Compound	Symmetry	Method	⟨ε_2^inter⟩ (800–2500 nm)
BaSi₃	P6₃/mmc, no. 194	DFT-r2SCAN	8.1